Computed values

Q: What does r2SCAN+rVV10 give for cubic TlAg3HfS4 in P-43m?
A: The principal EFG component V_zz at the Tl site is 0.00 ×10²¹ V/m², the principal EFG component V_zz at the Ag site is -3.60 ×10²¹ V/m², the quadrupole asymmetry parameter for silver is 0.00, the principal EFG component V_zz at the Hf site is 0.00 ×10²¹ V/m², the principal EFG component V_zz at the S site is -4.36 ×10²¹ V/m² and the quadrupole asymmetry parameter for sulfur is 0.00.